{"formula": "AuZn", "sg": "Pm-3m, #221", "case": "constrained to the CuZn lattice", "xc": "DFT (PBEsol)", "calculated band gap E_g [eV]": 0.00, "measured": "unstrained AuZn (CsCl type, Pm-3m): band gap 0 eV (a metal, no gap)"}
{"formula": "RuO4", "sg": "C2/c", "xc": "r²SCAN+rVV10", "remark": "doubtful", "m_h* (harmonic average over directions) [m_e]": 2.289}
{"formula": "TiO2 (titania)", "sg": "Fd-3m, #227", "xc": "r²SCAN+D3(BJ)-ATM", "static dielectric constant": 6.7, "measured": "TiO2 (rutile, P42/mnm): static permittivity 173 (single crystal, along the principal crystal axis)"}
{"formula": "cubic caesium antimonide", "case": "-3% uniaxial deformation along [110]", "xc": "DFT (PBE)", "electron effective mass [m_e]": 0.16}